Computed values

amorphous 1:1:4 indium-gallium-zinc oxide, in the absence of defects / LAK ΔSCF on r2SCAN geometries (remark: such values missed their lab check; a learned potential made the glass) / change in mean BE(O 1s) − BE(Ga 2p), quenched minus crystalline β-Ga2O3, mean of 6 quenched samples: -0.21 eV / Δ⟨EB(O 1s) − EB(Ga 2p)⟩ relative to crystalline β-Ga2O3, minimum of 6 quenched samples: -0.44 eV / shift of the mean BE(O 1s) − BE(Ga 2p) versus crystalline β-Ga2O3, maximum over 6 quenched samples: -0.11 eV / 1σ spread of the change in the mean binding energy difference (O 1s − Ga 2p) across 6 quenched samples: 0.13 eV / change in the mean O 1s − In 3d binding-energy difference relative to crystalline In2O3, mean over 6 quenched samples: 0.12 eV / lowest value over 6 quenched samples of the change in the mean O 1s less In 3d binding-energy difference relative to crystalline In2O3: 0.03 eV
amorphous In-Ga-Zn oxide (In:Ga:Zn = 3:2:1), defect-free / LAK ΔSCF on r2SCAN geometries (remark: such values missed their lab check; a learned potential made the glass) / change in mean BE(O 1s) − BE(Ga 2p), quenched minus crystalline β-Ga2O3, mean of 8 quenched samples: -0.34 eV / Δ⟨EB(O 1s) − EB(Ga 2p)⟩ relative to crystalline β-Ga2O3, minimum of 8 quenched samples: -0.39 eV / shift of the mean BE(O 1s) − BE(Ga 2p) versus crystalline β-Ga2O3, maximum over 8 quenched samples: -0.26 eV / 1σ spread of the change in the mean binding energy difference (O 1s − Ga 2p) across 8 quenched samples: 0.05 eV / change in the mean O 1s − In 3d binding-energy difference relative to crystalline In2O3, mean over 8 quenched samples: 0.09 eV / lowest value over 8 quenched samples of the change in the mean O 1s less In 3d binding-energy difference relative to crystalline In2O3: 0.00 eV